Computed values

Formula	Space group	Case	Theory	Remark	Result
intermediate minimum on the potential energy surface for the gas-phase ligand exchange TaBr5 + AlCl3 → TaBr4Cl + AlBrCl2	-	singlet, both breaking and forming bonds present	PBE0-D3(BJ)//ωB97X-D3(BJ)	not checked against measurements	enthalpy minus the summed enthalpies of the isolated reactants, all at 298 K -99.6 kJ mol⁻¹
MoN	Pnma	hydrogen at an interstitial site, p(H2) = 1 bar, compound formation neglected	r2SCAN+rVV10 on rescaled r2SCAN geometries	not checked against measurements; the defect's cell may have distorted, which slightly raises its energy	log₁₀ ceq (dissolved H atoms per host atom, T = 100 °C) -30.4; log₁₀ ceq (dissolved H atoms per host atom, T = 400 °C) -18.5; log₁₀ ceq (dissolved H atoms per host atom, T = 800 °C) -12.9
Ge(100)-2×1:H, with a single H on every dimer atom	-	reaction SiH4 → SiH3* + H*, supercell area of 1.28 nm²	r2SCAN+rVV10	this method missed its lab check on barriers	ΔE‡ (from the adsorbed state) 1.96 eV; transition-state level, with the zero of energy at the separated reactants 1.75 eV
stack of monoclinic HfO2(010) between Pt(111) electrodes	-	at interface 2	r²SCAN	one small model of the interface; the same calculation in HSE06 failed its lab check	electron barrier height ΦB,n at the electrode/oxide interface 2.11 eV
YAG (Al5O12Y3)	-	tungsten on the yttrium site, each chemical potential set to the energy per atom of the pure element	HSE06	a hybrid suits this metal reservoir poorly; not checked against measurements	defect formation enthalpy with the Fermi energy at midgap 6.90 eV; most stable charge state with the Fermi level at midgap 1 e; ΔEf(q = +3) with the Fermi energy at the VBM -0.70 eV; ΔEf(q = +2) with the Fermi energy at the VBM 0.77 eV; ΔEf(q = +1) with the Fermi energy at the VBM 3.75 eV; ΔEf(q = 0) with the Fermi energy at the VBM 8.44 eV
Σ51 (772)[1-10] symmetric tilt grain boundary in bcc Mo	-	-	r²SCAN	-	min. Mo-Mo interatomic distance, d_min 2.42 Å
isolated neutral Rb–Mo diatomic system	-	CM-frame energies, classical scattering off the repulsive wall of the lowest electronic state found	scalar-relativistic ωB97M-V	not checked against measurements	momentum transfer cross-section σmt at a collision energy of 100 eV 4.91 Å²; momentum transfer cross-section σmt at a collision energy of 300 eV 3.08 Å²; momentum transfer cross-section σmt at a collision energy of 1000 eV 1.65 Å²; momentum transfer cross-section σmt at a collision energy of 3000 eV 0.854 Å²
gas-phase reaction In(hfac) → In + hfac	-	hfac: hexafluoroacetylacetonato	PBE0-D3(BJ)	not checked against measurements; spin-orbit coupling is treated only roughly	bond dissociation energy at 298 K (as an enthalpy) 405.7 kJ mol⁻¹; reaction entropy change at 298 K, 1 bar 143 J/(mol K)
fragmentation of gaseous HfCl3(O2CH) into HfCl3 and O2CH⁻ upon electron capture	-	-	B2GP-PLYP-D3(BJ)//ωB97X-D3(BJ)	not checked against measurements	thermochemical threshold at 0 K 2.22 eV
amorphous In-Ga-Zn-O (In:Ga:Zn = 4:2:3)	-	Zn atom (bonded to 5 O; 3.41 Å from the defect) at an O vacancy (charge +2; the missing O was bonded to 2 In and 2 Ga; nearest metals Ga at 2.3 Å, In at 2.3 Å, Ga at 2.6 Å, In at 2.6 Å and In at 3.4 Å)	HSE06 on r2SCAN geometries	such values missed their lab check; a learned potential made the glass	⁶⁷Zn quadrupolar coupling constant C_Q 16.3 MHz
an extra Co atom in amorphous Si2N2O	-	charge -1, Fermi level at mid-gap, mean over cells' lowest sites	r²SCAN	not checked against measurements; a learned potential made the glass; the guest binds to a flaw of the glass in some cells; the glass settled further in some cells	solution energy relative to bulk Co 2.42 eV; solution energy relative to a free Co atom -2.20 eV
Ga in place of Zr at the 180° domain wall on (010) in polar orthorhombic (Pca21) ZrO2	-	with the tetragonal pattern reversed and the polar layers in register, which is locally Pbca, charge -1, defect at (0, 0, 0) of the non-polar parent's cell, one defect per 54 Å² of wall, wall moving with oxygen crossing the cation plane	HSE06 on r2SCAN+rVV10 geometries	not checked against measurements	domain-wall motion barrier without the defect, for the same wall area 0.768 eV
perovskite-phase SrTiO3 with Hf occupying 1 of the Ti sites in 4 formula units	-	(001) thin film at an equibiaxial strain of +3%, P2 phase, pseudocubic coordinates with a ≤ b, single-domain response at fixed strain and 0 K	r2SCAN+rVV10 with PBEsol's Born charges and ε∞	this method missed its lab check; a very soft mode makes the permittivity uncertain normal to the film; for one orientation of the dopants; the cell is polar, so this may be a frozen ferroelectric's response; omits the quantum motion that keeps real SrTiO3 non-polar	smallest eigenvalue of the static dielectric tensor 40.9; intermediate principal static dielectric constant 60.3; largest principal component of the total (electronic + ionic) static dielectric tensor 164
AlH2(hfac) adsorbed on Ru(0001)	-	hfac: hexafluoroacetylacetonate	detailed balance with unit sticking on optB88-vdW//rev-vdW-DF2	the same calculation in rev-vdW-DF2 missed its lab check on binding energies; some starts fell apart, so it may be short-lived	log10(k_des/s⁻¹) at 200 °C -20.1; log10(k_des/s⁻¹) at 300 °C -13.2; log10(k_des/s⁻¹) at 400 °C -8.5
CF3C(O)2CHC(CF3)O_ads on iridium (111)	-	-	r2SCAN+rVV10//rev-vdW-DF2	the same calculation in rev-vdW-DF2 missed its lab check	ΔEf [H2O(g)/CH4(g)/HF(g)/H2(g) reference] 9.47 eV
loss of one Br atom from adsorbed SiBr2N(CH3)2 to the surface, forming SiBrN(CH3)2* and Br*, on Si-terminated Mo3Si(110)	-	-	optB88-vdW//rev-vdW-DF2	not checked against measurements	reaction energy relative to isolated adsorbed species, without coadsorbate interactions -0.10 eV
an isolated pair of neutral Kr and Pb atoms	-	lowest electronic state found, relative to the separate atoms	scalar-relativistic ωB97M-V	not checked against measurements	pair interaction energy at an interatomic distance of 0.35 Å 10077.8 eV; pair interaction energy at an interatomic distance of 0.4 Å 6967.0 eV; pair interaction energy at an interatomic distance of 0.45 Å 4908.7 eV; pair interaction energy at an interatomic distance of 0.5 Å 3501.6 eV; pair interaction energy at an interatomic distance of 0.6 Å 1906.7 eV; pair interaction energy at an interatomic distance of 0.7 Å 1121.9 eV
amorphous In-Ga-Zn oxide (In:Ga:Zn = 2:1:1)	-	O atom (neighbours Ga at 1.84 Å (which has 4 O), Zn at 1.94 Å (3 O), In at 2.10 Å (6 O); 2.87 Å from the defect) at interstitial H (charge -1; as H on metal; nearest metals Zn at 1.6 Å, Zn at 1.7 Å, In at 2.6 Å, Ga at 2.9 Å and Zn at 3.2 Å)	r2SCAN ΔSCF	not checked against measurements; a learned potential made the glass; usually not the lowest form at this charge; includes a lasting rearrangement of the glass; without the cell's charged background, about 0.2 eV higher per unit of positive charge	EB(O 1s) − ⟨EB(O 1s, defect-free film)⟩ -0.13 eV
wurtzite GaN with 4.17% Li and 8.33% Hf on the cation sublattice	-	fully relaxed Ga42Hf4Li2N48 supercell, one special quasi-random structure	r2SCAN+rVV10	-	effective coordination of Ga atoms 4.0; average bond length of Ga 1.948 Å; effective coordination of Hf atoms 4.0; average bond length of Hf 2.036 Å; effective coordination of Li atoms 3.9; average bond length of Li 2.034 Å
perovskite-phase SrTiO3 with Hf occupying 7 of the Ti sites in 8 formula units	-	single quasirandom supercell, lattice fixed at its zero-stress parameters, P-1 phase, a ≤ b ≤ c in pseudocubic notation, single-domain state at 0 K	PBEsol	the same calculation in r2SCAN+rVV10 missed its lab check; omits the quantum motion that keeps real SrTiO3 non-polar	Tr(ε_static)/3 50.1; static dielectric constant along a 50.7; static dielectric constant along b 52.2; static dielectric tensor component εcc 47.4
threefold-coordinated C atom with one dangling bond and three Si neighbours, near the interface between SiO2 and the polar (0001) and (000-1) faces of 4H-SiC (model no. 2)	-	0.8 Å into the 4H-SiC from interface 2, the C face, (000-1), of 4H-SiC against SiO2, total charge 0, reaction: C• + H2 → C-H + H	RPBE	one path at one site in one model; the same calculation in HSE06 missed its lab check	relative energy of the initial state (zero: separated neutral dangling bond and H2 gas molecule) 0.31 eV; energy of the transition state with respect to the neutral dangling bond plus free H2 1.30 eV; EFS − E(DB⁰) − E(H2, gas) 0.55 eV; reaction energy from isolated reactants to isolated products 0.47 eV
aqueous-phase [Sb(C2H3O2)(OH)3]−	-	seesaw, singlet, ligand bound by 1 carboxyl O; ligand, in any protonation state: acetate	ωB97M-V/SMD//B3LYP-D4 with no outer waters	-	Sb-O(carboxyl) bond order (Wiberg) 0.20; smallest Wiberg bond order among the Sb–OH bonds 0.62; Sb–OH Wiberg bond order (highest value) 0.71
the Σ33 (225)[1-10] symmetric tilt grain boundary in CsCl-type RuAl	-	-	PBEsol + Landauer transport	the same calculation in r2SCAN missed its lab check on pure metals' clean boundaries; a lower structure may exist	RA 1.85 fΩ m²; mean probability of electron backscattering at the interface 71.4 %; areal Landauer conductance 0.3870 ×10¹⁵ S/m²
gas-phase ion-pair formation e⁻ + BH2(NMe3) → BH(NMe3)⁺ + H⁻ + e⁻	-	-	r2SCAN-D4//ωB97X-D3(BJ)	not checked against measurements	thermochemical threshold at 0 K 9.11 eV
aqueous conversion of [Y(H2O)8]³⁺ (square antiprismatic, singlet) to [Y(H2O)9]³⁺ (tricapped trigonal prismatic, singlet)	-	reaction balanced with liquid water	ωB97M-V/SMD//B3LYP-D4 with no outer waters	not checked against measurements	standard Gibbs free energy change at 25 °C 13.3 kJ mol⁻¹
adsorbate-free Cu(111)	-	C atom (in CO; bonded to O, and to Cu of the surface) of reacted Cr(CO)6 (split into C5CrO5 (on Cu) and CO (on Cu)), surface coverage 1.14 nm⁻²	RPBE ΔSCF on r2SCAN+rVV10 geometries	not checked against measurements; other products may be lower	C 1s CLS with the bare substrate's work function added, vs. gaseous Cr(CO)6 (C site bonded to O and Cr) -2.64 eV
an isolated pair of neutral Na and Te atoms	-	lowest electronic state found	scalar-relativistic r2SCAN	-	energy of the second-lowest electron configuration found relative to the lowest at r = 2.2 Å 0.19 eV; energy of the second-lowest electron configuration found relative to the lowest at r = 2.4 Å 0.43 eV
SiY	Cmcm	Si excess of 0.2 at.%	PBEsol + transition-state theory with r2SCAN vibrations	the same calculation in r2SCAN missed its lab check on diffusion in compounds; a lower path may exist	diffusion activation energy Q of Y along [100] for net transport, not tracer diffusion, at 300 °C 2.33 eV; log₁₀ of the a-axis Y diffusivity for net mass transport (not the tracer diffusivity) in cm²/s at 100 °C -37.2; log₁₀ of the a-axis Y diffusivity for net mass transport (not the tracer diffusivity) in cm²/s at 300 °C -26.3; log₁₀ of the a-axis Y diffusivity for net mass transport (not the tracer diffusivity) in cm²/s at 400 °C -23.2
C	Fd-3m	interstitial C next to interstitial C, charge +1, spin 1/2, about C2h symmetry, nucleus: C with 4 C at 1.52 to 1.65 Å, 2.44 Å from the atom with the most spin, mean of 2 alike	PBEsol on HSE06 geometries	not a gapped ground state in this method	A_iso(¹³C) 6.87 MHz; ¹³C anisotropic hyperfine parameter b (A∥ = a + 2b) 1.23 MHz; N↑ − N↓ in the atom's Voronoi cell 0.009 electrons
Gd/Ta co-substituted Hf0.5Zr0.5O2 (monoclinic, P21/c) with cation fractions of 3.12% and 3.12%, respectively	-	fully relaxed Hf15Zr15GdTaO64 supercell, one special quasi-random structure	LDA	not checked against measurements; 4f levels left out	calculated energy gap (counting any defect levels) 3.59 eV
gas-phase reaction BiMe2(NCO) → BiMe2 + NCO	-	-	CCSD(T)//PBE0-D3(BJ)	not checked against measurements	bond dissociation energy at 298 K (as an enthalpy) 309.9 kJ mol⁻¹
amorphous In-Ga-Zn oxide (In:Ga:Zn = 1:1:2)	-	Zn atom (neighbours O at 1.90, 1.98, 1.98 and 1.99 Å; nearest metal In at 3.01 Å; 2.33 Å from the defect) at interstitial H (charge +1; as a hydroxyl; nearest metals Zn at 2.3 Å, In at 2.6 Å, In at 2.8 Å, Ga at 2.8 Å and Zn at 3.3 Å)	HSE06 ΔSCF on r2SCAN geometries	not checked against measurements; a learned potential made the glass; without the cell's charged background, about 0.2 eV higher per unit of positive charge	EB(Zn 2p) − ⟨EB(Zn 2p, defect-free film)⟩ 0.51 eV